Task: estimate the LDA result for Cd substituting for Cu in ScCuSnS3 in P21/m (1 in 6).
Answer: calculated largest spacing between adjacent energy levels near the Fermi level 0.845 eV and calculated gap between the highest occupied and lowest unoccupied levels 0.000 eV

Measurements on undoped AgGaS2 (chalcopyrite, I-42d) find a band gap of 2.55 eV.
Q: What does r2SCAN give for a Ca(Ag) center in chalcopyrite AgGaS₂ in I-42d (substituted fraction x = 1/8)?
A: The calculated largest spacing between adjacent energy levels near the Fermi level is 1.510 eV and the calculated gap between the highest occupied and lowest unoccupied levels is 0.000 eV.

Q: What does HSE06 give for a Sb(Ca) center in brownmillerite Al₂Ca₂O₅ (substituted fraction x = 1/8)?
A: The calculated largest spacing between adjacent energy levels near the Fermi level is 2.375 eV, the calculated gap between the highest occupied and lowest unoccupied levels is 1.796 eV and the M_tot per cell is 1 μB.

Task: estimate the HSE06+D3(BJ) result for an I(Cl) center (site 1 of 2) in Bi₂Cl₂STe in P3m1 (substituted fraction x = 1/8).
Answer: calculated largest spacing between adjacent energy levels near the Fermi level 1.427 eV and calculated gap between the highest occupied and lowest unoccupied levels 1.427 eV

Q: What does evGW@r2SCAN give for a neutral Ga-on-In antisite (site 1 of 2) in In2Ga2Al3Sb7 in P1 (28-atom cell)?
A: The calculated largest spacing between adjacent energy levels near the Fermi level is 1.163 eV and the calculated gap between the highest occupied and lowest unoccupied levels is 1.163 eV.

Task: estimate the HSE06 result for AlAs₃In₅Sb₃ in Pm.
Answer: calculated largest spacing between adjacent energy levels near the Fermi level 0.350 eV and calculated gap between the highest occupied and lowest unoccupied levels 0.350 eV

Task: estimate the r2SCAN+D3(BJ)-ATM result for a Nb(Ti) center in C₄Si₃Ti in Amm2 (substituted fraction x = 1/6).
Answer: calculated largest spacing between adjacent energy levels near the Fermi level 1.700 eV

Q: What does HSE06 give for a Fᵢ× center in Cd₃HgS₈Zn₄ in Pm (supercell size: 32 atoms)?
A: The calculated largest spacing between adjacent energy levels near the Fermi level is 2.193 eV and the calculated gap between the highest occupied and lowest unoccupied levels is 0.000 eV.

Q: What does HSE06 give for Al₃As₇Ga₃In in R3m?
A: The calculated largest spacing between adjacent energy levels near the Fermi level is 1.106 eV and the calculated gap between the highest occupied and lowest unoccupied levels is 1.106 eV.

Q: What does TPSSh give for Fr2ZnF4 in I4/mmm?
A: The calculated largest spacing between adjacent energy levels near the Fermi level is 5.581 eV and the calculated gap between the highest occupied and lowest unoccupied levels is 5.581 eV.

Q: What does PBEsol give for a Teᵢ× center in Cd₃Se₂Te in I-4m2 (supercell size: 30 atoms)?
A: The calculated largest spacing between adjacent energy levels near the Fermi level is 0.418 eV and the calculated gap between the highest occupied and lowest unoccupied levels is 0.418 eV.

Q: What does HSE06 give for Cd₂LiPb₅Te₈ in P1 (near configuration)?
A: The calculated largest spacing between adjacent energy levels near the Fermi level is 0.347 eV.